Formula & Space group & Case & Method & Remark & Result \\
\hline
AgNi4Sc & F-43m, no. 216 & at the lattice parameters of NdNi4Ag & PET-OMat-S (machine-learned potential) & without LO-TO splitting & ω_max(Γ) 271 1/cm \\
SnGe3C2 & P3m1, no. 156 & P = 2.5 GPa & PBEsol & - & density of states within about 0.2 eV of the Fermi energy 0.166 states/eV per atom \\
Ga3NAs2 & P3m1 & at 3 GPa & MS-PBEl & - & cell volume per atom 18.5 Å3/atom \\
monoclinic NiP2 & - & biaxial ε∥ = +3%, (010) plane & PBEsol & - & E_strain 20.09 meV atom⁻¹; average in-plane stress (tensile positive) 7.271 GPa \\